Compound & Space group & System & Theory & Remark & Surface energy [J/m2] \\
\hline
orthorhombic AlCuCa(1 0 0) surface & #62 & 14.0 Å thick & HSE06 & doubtful: it includes the strain energy of another functional's geometry & 1.06 \\
RhPt4 & I4/m & (110) surface, 13.1 Å film & LDA & doubtful: it includes the strain energy of another functional's geometry & 2.85 \\